First-principles data

| Crystal | Symmetry | System | Theory | Remark | Result | experiment |
|---|---|---|---|---|---|---|
| LaOS | Cmce, No. 64 | - | DFT-r2SCAN | - | largest ω_LO among the polar modes 507 1/cm | - |
| TeSe2 | C2, No. 5 | - | HSE06 + spin-orbit coupling | - | intrinsic S at T = 600 K (DOS scattering model) -759 μV K⁻¹; intrinsic S at T = 900 K (DOS scattering model) -460 μV K⁻¹ | - |
| Ca2ScVO6 | P21/c | - | DFT-r2SCAN | - | mean vibrational wavenumber of the Ca sublattice 201 1/cm; mean vibrational wavenumber of the Sc sublattice 287 1/cm; mean vibrational wavenumber of the V sublattice 296 1/cm; mean vibrational wavenumber of the O sublattice 405 1/cm | - |
| tetragonal yttrium pyrogermanate | - | - | DFT-r2SCAN | - | elastic compliance sum S11 + S12 at 0 K 3.32 1/TPa; compliance coefficient S13 (0 K) -0.99 1/TPa; compliance coefficient S33 (0 K) 4.25 1/TPa | - |
| ZnAlSbTe | R3m | at 600 K | r²SCAN+rVV10 | - | Λ_median of heat-carrying phonons 45 nm; κ-weighted median phonon speed 2.2 km/s; median lifetime of heat-carrying phonons 21 ps | - |
| lanthanum lutetium oxide | R-3, No. 148 | electrons in the conduction band | HSE06 + spin-orbit coupling | - | thermoelectric power at 900 K and a carrier density of 1e+18 cm⁻³ -631 μV K⁻¹; thermoelectric power at 900 K and a carrier density of 1e+19 cm⁻³ -435 μV K⁻¹; thermoelectric power at 900 K and a carrier density of 1e+20 cm⁻³ -253 μV K⁻¹; thermoelectric power at 900 K and a carrier density of 1e+21 cm⁻³ -133 μV K⁻¹ | - |
| GaAsO4 | C2221 | - | DFT-r2SCAN | - | average second-order on-site IFC of Ga atoms 380 N/m; average second-order on-site IFC of As atoms 818 N/m; average second-order on-site IFC of O atoms 307 N/m | - |
| Pd2AgS3 | P-3m1, No. 164 | evaluated at temperature T = 600 K | DFT-r2SCAN | - | lattice thermal conductivity κ_L 0.90 W m-1 K-1; lattice thermal conductivity without isotope scattering 0.91 W m-1 K-1; κ_L at 100 nm grain size 0.82 W m-1 K-1; phonon thermal diffusivity 0.41 mm²/s; C_V 2.20 MJ/(m³ K); heat-capacity-weighted anharmonic linewidth (% of frequency) 5.3 | - |
| BiZrO4 | P-1 | holes | HSE06 + spin-orbit coupling | - | thermoelectric power at 900 K and a carrier density of 1e+18 cm⁻³ 793 μV K⁻¹; thermoelectric power at 900 K and a carrier density of 1e+19 cm⁻³ 595 μV K⁻¹; thermoelectric power at 900 K and a carrier density of 1e+20 cm⁻³ 396 μV K⁻¹; thermoelectric power at 900 K and a carrier density of 1e+21 cm⁻³ 196 μV K⁻¹ | - |
| AuCs2H5 | I4mm, No. 107 | - | DFT-r2SCAN | without LO-TO splitting | highest Γ-point phonon frequency 2075 1/cm | - |
| PtSeS | C2/m, No. 12 | evaluated at temperature T = 300 K | r²SCAN+rVV10 | - | v_median of heat carriers along the axis of largest κ 2.2 km/s; τ_median of heat carriers along the axis of largest κ 59 ps | - |
| CsTa3O12Se2 | P-3m1, No. 164 | - | DFT-r2SCAN | - | E above hull 0.0 meV/atom; E_coh 5.86 eV/atom; crystallographic density D_x 5.99 g/cm3; SOC-corrected formation energy -2.317 eV/atom | - |
| ZnY2O4 | C2/m, No. 12 | - | DFT-r2SCAN | - | centre wavenumber of the strongest Raman band 89 1/cm; % of total integrated Raman intensity in the dominant peak 17; scattering efficiency of the strongest Raman line 60 ×10⁻⁹ per cm per sr; Raman scattering efficiency integrated over the whole spectrum 350 ×10⁻⁹ per cm per sr; average electronic dielectric constant 3.78 | - |
| hcp Sc | P63/mmc | - | DFT-r2SCAN | - | highest phonon frequency ω_max 229 1/cm; ⟨ω_ph⟩ 167 1/cm; Debye characteristic temperature from the first moment of the phonon spectrum 321 K; largest gap in the vibrational density of states (VDOS) 0 1/cm; ZPE 31.1 meV/atom; specific heat at constant volume at 298 K 0.524 J g⁻¹ K⁻¹ | Debye temperature 360 K (calorimetric, low-temperature limit) |
| MgCdO2 | R-3m | - | DFT-r2SCAN | - | specific heat at constant volume at 298 K 0.489 J g⁻¹ K⁻¹ | - |
| VGaInF6 | P312, No. 149 | evaluated at temperature T = 300 K | r²SCAN+U | - | 3rd-order/2nd-order force ratio in percent for thermal displacements with classical statistics 21; % of heat-carrying phonon scattering from 4ph processes 31; coherences' conductivity κ_C as a percentage of total lattice thermal conductivity 23 | - |
| CaSr2S3 | P-3m1, No. 164 | evaluated at temperature T = 600 K | r²SCAN+rVV10 | - | lattice thermal conductivity κ_L in the a direction 4.1 W m-1 K-1; b-direction phonon thermal conductivity k_ph 4.1 W m-1 K-1; lattice thermal conductivity along the c axis 3.6 W m-1 K-1 | - |
| CuDy2RbSe4 | Cmcm, No. 63 | - | r²SCAN+rVV10 | - | highest phonon frequency ω_max 217 1/cm; highest LO phonon frequency at Γ 217 1/cm; ⟨ω_ph⟩ 123 1/cm; Debye characteristic temperature from the first moment of the phonon spectrum 236 K; largest gap in the vibrational density of states (VDOS) 0 1/cm; ZPE 22.8 meV/atom | - |
| TcH3C2O2Cl2 | P-1, No. 2 | - | r²SCAN+rVV10 | - | percentage change in lattice constant a for a volume change of 1% 0.15; percentage b-axis strain at 1% volumetric strain 0.45; axial strain ε_c (%) at a volume strain of 1% 0.50 | - |
| SnNiLa2O6 | P21/c, No. 14 | evaluated at temperature T = 300 K | r²SCAN+U | - | upper cut-off frequency enclosing 50% of the integrated spectral thermal conductivity κ(ω) 50 1/cm; upper cut-off frequency enclosing 90% of the integrated spectral thermal conductivity κ(ω) 166 1/cm | - |
| HgAsP | R3m, No. 160 | - | r²SCAN + spin-orbit coupling | The undoped crystal's own electrons and holes change the coefficient by 10 μV/K or more up to 10¹⁸ per cm³ at 600 K and up to 10¹⁹ at 900 K, and the second set's often at heavier doping and lower temperature too. Those values, of which some even have their sign reversed, hang on the gap, and on giving electrons and holes the same relaxation time. r2SCAN usually makes a gap too narrow. HSE06 gives these bands a gap of 0.70 eV | undoped electrical conductivity over relaxation time along the a axis at 300 K 0.00020 ×10¹⁸ per Ω m s; undoped electrical conductivity over relaxation time along the a axis at 600 K 0.086 ×10¹⁸ per Ω m s; undoped electrical conductivity over relaxation time along the a axis at 900 K 0.81 ×10¹⁸ per Ω m s; undoped conductivity σ along lattice vector c divided by scattering time τ at 300 K 0.00039 ×10¹⁸ per Ω m s; undoped conductivity σ along lattice vector c divided by scattering time τ at 600 K 0.17 ×10¹⁸ per Ω m s; undoped conductivity σ along lattice vector c divided by scattering time τ at 900 K 1.5 ×10¹⁸ per Ω m s | - |
| V2ScBiO8 | P-3m1, No. 164 | hole transport | r²SCAN + spin-orbit coupling | - | thermoelectric power at 900 K and a carrier density of 1e+18 cm⁻³ 774 μV K⁻¹; thermoelectric power at 900 K and a carrier density of 1e+19 cm⁻³ 576 μV K⁻¹; thermoelectric power at 900 K and a carrier density of 1e+20 cm⁻³ 377 μV K⁻¹; thermoelectric power at 900 K and a carrier density of 1e+21 cm⁻³ 179 μV K⁻¹ | - |
| VLuO3 perovskite | - | - | r²SCAN+U | - | compliance coefficient S11 (0 K) 3.96 1/TPa; compliance coefficient S22 (0 K) 4.39 1/TPa; compliance coefficient S33 (0 K) 4.42 1/TPa; compliance coefficient S12 (0 K) -1.36 1/TPa; compliance coefficient S13 (0 K) -1.45 1/TPa; compliance coefficient S23 (0 K) -1.03 1/TPa | - |
| Bi2Ba4O | I4mm, No. 107 | hole transport | r²SCAN + spin-orbit coupling | The undoped crystal's own electrons and holes change the coefficient by 10 μV/K or more up to 10¹⁸ per cm³ at 600 K and up to 10¹⁹ at 900 K, and the second set's often at heavier doping and lower temperature too. Those values hang on the gap, and on giving electrons and holes the same relaxation time. r2SCAN usually makes a gap too narrow. HSE06 gives these bands a gap of 0.49 eV | thermoelectric power at 900 K and a carrier density of 1e+18 cm⁻³ 93 μV K⁻¹; thermoelectric power at 900 K and a carrier density of 1e+19 cm⁻³ 253 μV K⁻¹; thermoelectric power at 900 K and a carrier density of 1e+20 cm⁻³ 128 μV K⁻¹; thermoelectric power at 900 K and a carrier density of 1e+21 cm⁻³ 67 μV K⁻¹ | - |